Simulation summary

hexagonal intermetallic NaAg₅(213̄0) [P6/mmm, No. 191] was studied in r²SCAN, where its surface energy equals 0.8 J m-2. orthorhombic barium ytterbium oxide BaYb₂O₄ [Pnma, No. 62] was studied in HSE06, where its calculated Eg equals 4.5 eV. Within r²SCAN, monoclinic magnesium aluminum oxide Mg₃Al₁₄O₂₄ [Cm, No. 8] is found to have an E_f of -3.3 eV/atom. tetragonal Ba₄OF₆ [P4₂/nmc, No. 137] was studied in r²SCAN, where its net magnetic moment μ equals 0.0 μ_B/atom. ScTaGe [I4/mmm] was studied in r²SCAN (remark: the magnetic order is undecided), where its max. atomic moment equals 0.18 μB, its magnetization equals 0.00 T, its absolute value of the spin polarization at EF equals 0.00 % and its energy by which FM order is favored over the best competing order equals -3 meV per magnetic atom. cubic magnesium nickel sulfide Mg₁₅NiS₁₆ [Im3̄m, No. 229] was studied in r2SCANh (remark: the magnetic order is undecided), where its max. atomic moment equals 1.59 μB, its magnetization equals 0.04 T and its energy by which FM order is favored over the best competing order equals -1 meV per magnetic atom. monoclinic Al₂Ca₄Si₂O₁₁ [C2, No. 5] was studied in an optimally tuned hybrid (PBE-based), where its calculated lowest direct band gap minus fundamental band gap from the optimally tuned hybrid equals 0.00 eV, its tuned short-range Fock exchange fraction α equals 32.6 % and its quadratic spread of the Wannier function used to tune the functional equals 1.06 Å². Within r2SCAN+D4, NbTeSe [P21/m] is found to have a compression modulus of 40 GPa. Within r²SCAN, orthorhombic intermetallic Zr₂Ni₃(1 1 0) [Fdd2, No. 43] (ISPIN = 1) is found to have a surface energy of 2.1 J m-2. orthorhombic Mg₃K₂SiP₄ [C222, No. 21] was studied in r2SCAN+rVV10, where its net magnetic moment μ equals 0.0 μ_B/atom. tetragonal praseodymium silicide Pr₃Si₂ [P4/mbm, No. 127] was studied in r²SCAN, where its modulus of elasticity in shear equals 38 GPa and its tensile modulus equals 96 GPa. Within RPBE, the (001) surface of GdCo2Ni2B [Cmm2] is found to have a RPBE ΔE_ads(*O) of -0.85 eV. trigonal scandium nitride Sc₂N [P3̄m1, No. 164] was studied in r²SCAN, where its compression modulus equals 103 GPa. Within r²SCAN, tetragonal AuAsN₂(1 1 6) [I4̄2d, No. 122] (remark: perhaps lowered by a distortion) is found to have a surface energy of 0.4 J m-2. NbFe3Ni12 [Im-3m] was studied in r²SCAN, where its max. atomic moment equals 3.28 μB, its magnetization equals 1.01 T, its absolute value of the spin polarization at EF equals 63 % and its energy by which FM order is favored over the best competing order equals 34 meV per magnetic atom. Within LDA, YCo(CN)6 [P63/mmc] is found to have a density of 1.70 g/cm3 and a decomposition energy ΔEd (compound minus competing phases) of 329 meV per atom.